Within HSE06, As-site P (P_As) (next to 2 Al and 2 B) in AlBAs2 (P-4m2, #115) (1 out of 16) (remark: doubtful: it includes the strain energy of another functional's geometry) is found to have a substitution energy E_sub of -0.30 eV.

TiIr3 (P63/mmc, #194) was studied in SG4 (remark: doubtful: it includes the strain energy of another functional's geometry), where its E_form equals -0.66 eV/atom.